Computed values

crystal, symmetry, method, formation energy [eV/atom]
monoclinic Ti6CN5, C2/m, DFT (PBEsol), -1.81